compound  symmetry  case  method  result  experimental value
Hf2VSe6  C2/m  -  LDA  net magnetization 0.12 μ_B/atom  -
MoSeTe  #62  sheet, 2 ML  HSE06  computed electronic band gap 1.57 eV  -
ordered Hf0.5Ti0.5IrSi2  #6  Co-for-Ir substitution (site 1 of 2), 1 of 8 replaced  PBEsol  unit-cell edge length a 4.689 Å; unit-cell parameter b 3.845 Å; c-axis lattice parameter 6.392 Å; average distance from the dopant site to its 7 nearest neighbors 2.566 Å; ΔV_atom/V_atom -0.690 %  -
alpha-quartz SiO2  P3121  (0001) surface, 9.1 Å film  HSE06@PBE  CBM depth below vacuum 4.10 eV  SiO2 (amorphous): electron affinity = 0.9 eV (300 K, approximate)